First-principles data

BaPbAl4O8 (Pm) by SevenNet-l3i5 (machine-learned potential) → formation energy from the elements -2.8 eV atom⁻¹
Ru3Pt4NiAl4 (Cm), Au substituting for Pt (next to 3 Al and 5 Ru), 1 in 12 by GGA-PBEsol → ΔE_sub 0.8 eV
Sb3AsSe6 (P21/m) by rVV10 → formation energy from the elements -0.2 eV atom⁻¹
Pb2STe (P1), Se_S defect (site 2 of 3), sublattice concentration 1/6 by r²SCAN → ΔE_sub -0.1 eV
MgZnO2, (001) film, about 12 Å thick ({110} on the underlying cubic axes), with Cu for the outermost Zn by r2SCAN+D3(BJ) → magnetization M 0.1 μ_B/atom
Sr2MgIr4Ge3 (P-4m2), He_i^0 defect, periodic cell with 30 atoms by r²SCAN → maximum change in position of a host atom 0.341 Å
Pd4Au3Al (I4/mmm), neutral Au vacancy (next to 4 Al and 8 Pd), 32-atom cell by rev-vdW-DF2 → electronic density of states near the Fermi level (within about 0.4 eV) 0.434 states/eV per atom
Mg4MnPd5 (1 1 0) (P4/mmm), 8.5 Å thick by GGA-PBEsol (remark: not the ground state; doubtful) → electronic density of states near the Fermi level (within about 0.2 eV) 0.426 states/eV per atom
MgZn6O7 (I-4m2), Fe_Zn defect (site 3 of 3), 8.33% Fe substitution by DD-RSH-CAM → calculated electronic gap between occupied and empty levels 1.971 eV, total spin magnetic moment of the cell 4 μ_B, maximum local spin moment 3.566 μ_B
MnSnSe4 (C2/m), neutral Sn vacancy, 36-atom cell by r2SCAN+rVV10 (remark: doubtful) → electronic density of states near the Fermi level (within about 0.4 eV) 0.323 states/eV per atom, total spin magnetic moment of the cell 14.36 μ_B
TiW3N4 (Imm2) by HSE12s → calculated E_g 0.0 eV
YSc5InN7 (R3m), neutral Y-on-Sc antisite (site 2 of 5), 42-atom cell, from the pure elements by HSE (remark: doubtful: it includes the strain energy of another functional's geometry) → formation energy E_f 0.7 eV